DFT results

When an O atom (bonded to 2 In, 1 Ga and 1 Zn; 3.41 Å from the defect) at interstitial H (charge +1; as a hydroxyl; nearest metals Zn at 2.4 Å, Ga at 2.5 Å, In at 2.8 Å, In at 2.9 Å and Zn at 2.9 Å) in amorphous InGaZnO₄ is calculated with LAK on r²SCAN geometries (remark: such values missed their lab check; a learned potential made the glass; includes a lasting rearrangement of the glass), the nuclear quadrupole coupling constant C_Q of ¹⁷O is 1.87 MHz.